{"compound": "Mn5Si3-type Y₅Si₃ (101̄0)/tetragonal TiAlN₂ (001) [rock salt (100)] interface", "method": "r²SCAN+rVV10", "work of separation [J/m2]": 1.77, "minimum interfacial distance [Å]": 2.50, "contact potential across the interface [eV]": 2.70}
{"compound": "Ti6ZnAl", "space_group": "Fm-3m", "method": "r2SCAN meta-GGA", "cell volume per atom [Å³ per atom]": 16}
{"compound": "PtTe₂ (2L)", "method": "r²SCAN+rVV10", "kn [GPa/nm]": 91.4, "in-plane interlayer spring constant per unit area (k∥) [GPa/nm]": 64.1, "spacing between the closest atomic planes of the two layers [Å]": 2.61}
{"compound": "fcc Cu (100)/cubic NaF (100) interface", "method": "r²SCAN+rVV10", "remark": "this method failed a lab check: work of separation", "work of separation [J/m2]": 0.380}
{"compound": "rhombohedral NaHF₂ (011̄2)/cubic ZnGa₂O₄ (110) interface", "method": "r²SCAN+rVV10", "work of separation [J/m2]": 0.637, "minimum interfacial distance [Å]": 2.02, "interface dipole potential [eV]": -1.23}
{"compound": "cubic CdSe (110) on an orthorhombic BaPdS₂ (110) substrate, lattice match 2", "method": "r²SCAN+rVV10 with HSE06 band edges", "VBO (film − the substrate) [eV]": -0.263, "CBO (film − the substrate) [eV]": -0.0747}
{"compound": "Cr(110) on AlF3(11−20) (rhombohedral trifluoride structure)", "method": "r²SCAN+rVV10", "remark": "this method failed a lab check: a work of adhesion's change between two substrates", "work of separation [J/m2]": 0.830, "W_adh (upper limit 2 × metal surface energy) [J/m2]": 0.827, "equilibrium wetting angle θeq [deg]": 137}
{"compound": "TaVC", "space_group": "P3m1", "method": "r2SCAN meta-GGA", "cell volume per atom [Å³ per atom]": 12}
{"compound": "cubic RbF (100) on an orthorhombic perovskite BaTiO₃ (100) substrate, lattice match 2", "method": "r²SCAN+rVV10 with HSE06 band edges", "VBO (film − the substrate) [eV]": -2.76, "CBO (film − the substrate) [eV]": 1.47}
{"compound": "monoclinic InSeS", "space_group": "P2₁/c", "method": "derived from HSE06 and from an estimate of the branch point (r²SCAN+rVV10)", "EBP − E_VBM (shifted) [eV]": 0.92}
{"compound": "orthorhombic TiRhAs", "space_group": "Pnma", "system": "(210)-oriented surface", "method": "r2SCAN meta-GGA", "WF [eV]": 4.4}
{"compound": "orthorhombic CaSO₄ (001)/orthorhombic MgTe₂O₅ (010) interface, lattice match 2", "method": "r²SCAN+rVV10", "work of separation [J/m2]": 0.867, "minimum interfacial distance [Å]": 2.07, "interface dipole potential [eV]": 0.502}
{"compound": "zinc-blende BN (110) covered by hexagonal ScB₂ (101̄1)", "method": "r²SCAN+rVV10 with HSE06 band edges", "remark": "this method failed a lab check: a barrier's change between two metals on one substrate", "electron injection barrier [eV]": 2.76, "hole injection barrier [eV]": 3.03}
{"compound": "orthorhombic ZnGeN₂ (010) on an orthorhombic AlGaN₂ (100) [wurtzite (11-20)] substrate", "method": "r²SCAN+rVV10 with HSE06 band edges", "VBO (film − the substrate) [eV]": 0.438, "CBO (film − the substrate) [eV]": -0.686}
{"compound": "cubic KCl (110) on an orthorhombic Y₃TaO₇ (100) substrate", "method": "r²SCAN+rVV10 with HSE06 band edges", "VBO (film − the substrate) [eV]": -0.495, "CBO (film − the substrate) [eV]": 1.03}
{"compound": "hexagonal Co (101̄0)/hexagonal NiSb (101̄0) interface", "method": "r²SCAN+rVV10", "work of separation [J/m2]": 2.72, "minimum interfacial distance [Å]": 2.52, "contact potential across the interface [eV]": 0.0858}
{"compound": "a-Hf₂La₂O₇ gate dielectric on 4H-SiC", "method": "r2SCAN meta-GGA", "remark": "a learned potential made the glass", "density of the insulating layer [g cm⁻³]": 7.39, "gate dielectric optical permittivity ε_opt": 4.08}
{"compound": "W2Mo2Re", "space_group": "I4/mmm", "method": "DFT (PBEsol)", "density [g cm⁻³]": 16.15, "decomposition energy ΔEd (compound minus competing phases) [meV atom⁻¹]": 58, "DOS at the Fermi level [per eV per atom]": 0.82}
{"compound": "cubic AgCl (100)/monoclinic LaTaO₄ (100) interface, lattice match 3", "method": "r²SCAN+rVV10", "work of separation [J/m2]": 0.829, "minimum interfacial distance [Å]": 2.33, "interface dipole potential [eV]": 0.462}
{"compound": "antifluorite K₂S (110) on a rhombohedral RbHoSe₂ (101̄4) substrate", "method": "r²SCAN+rVV10 with HSE06 band edges", "remark": "4f levels left out", "VBO (film − the substrate) [eV]": -0.794, "CBO (film − the substrate) [eV]": -0.00332}
{"compound": "hexagonal Hf₆NiGe₂", "space_group": "P6̄2m", "method": "r2SCAN meta-GGA", "E_f [eV atom⁻¹]": -0.6}
{"compound": "a-Si₀.₅Y₀.₅O₁.₀₇N₀.₄₆ gate dielectric on 4H-SiC", "method": "dielectric-dependent PBE0", "remark": "a learned potential made the glass", "theoretical forbidden gap width of the dielectric [eV]": 5.30}
{"compound": "cubic GaAs (110)/orthorhombic OsP₂ (101) interface, lattice match 2", "method": "r²SCAN+rVV10", "work of separation [J/m2]": 1.51, "minimum interfacial distance [Å]": 2.33, "interface dipole potential [eV]": -0.407}
{"compound": "chalcopyrite AgAlTe₂ (101) on a rhombohedral NaYS₂ (101̄4) substrate", "method": "r²SCAN+rVV10 with HSE06 band edges", "VBO (film − the substrate) [eV]": 1.24, "CBO (film − the substrate) [eV]": 0.0237}
{"compound": "orthorhombic MgGeN₂ (100)/orthorhombic ScAlN₂ (010) [wurtzite (10-10)] interface", "method": "r²SCAN+rVV10", "work of separation [J/m2]": 3.82, "minimum interfacial distance [Å]": 1.94, "interface dipole potential [eV]": 1.92}
{"compound": "cubic CoAl (100)/tetragonal MnAl (001) interface", "method": "r²SCAN+rVV10", "minimum interfacial distance [Å]": 2.44, "contact potential across the interface [eV]": -0.0397}
{"compound": "t-ZrO₂ (001)/cubic C (100) interface", "method": "r²SCAN+rVV10", "minimum interfacial distance [Å]": 1.43, "interface dipole potential [eV]": -1.23}
{"compound": "body-centered cubic V (100)/cubic TaN (100) interface", "method": "r²SCAN+rVV10", "work of separation [J/m2]": 5.57, "minimum interfacial distance [Å]": 1.92, "contact potential across the interface [eV]": 0.640}
{"compound": "hexagonal TaB₂ (101̄2)/cubic CaS (100) interface", "method": "r²SCAN+rVV10", "minimum interfacial distance [Å]": 2.55, "interface dipole potential [eV]": 1.50}
{"compound": "Sc6Mg2N", "space_group": "Fm-3m", "method": "r2SCAN meta-GGA", "bulk modulus K [GPa]": 65}
{"compound": "In0.625Ga0.375As0.5625P0.4375/In0.25Al0.75As on InP(001)", "method": "HSE06 with spin–orbit coupling", "CBO (second layer − the first layer) [eV]": 0.659, "VBO (first layer − the second layer) [eV]": 0.179, "theoretical bandgap of the first layer [eV]": 0.915, "theoretical bandgap of the second layer [eV]": 1.75}
{"compound": "tetragonal MgF₂ (100)/orthorhombic LaOS (201) interface", "method": "r²SCAN+rVV10", "work of separation [J/m2]": 0.802, "minimum interfacial distance [Å]": 1.93, "interface dipole potential [eV]": 0.898}